Task: estimate the r2SCAN+rVV10 result for the band of the antisymmetric Si-C stretch of CH3 bonded to Si (mixed with the motion of the slab's own bonds; rock of CH3 bonded to Si; 2 modes per cell) at the reacting site before the step O-SiMe3* + HfCl4 → O-HfCl3* + SiMe3Cl (earlier: SiMe3(NMe2) binds at O-H and loses NMe2 as HNMe2) on OH-terminated α-cristobalite SiO2(101) with 4.9 single Si-OH groups per nm² (cell covering 1.6 square nanometres) (remark: less sure, as it couples to atoms that were held).
Answer: band composition (share of the assigned motion) 27 %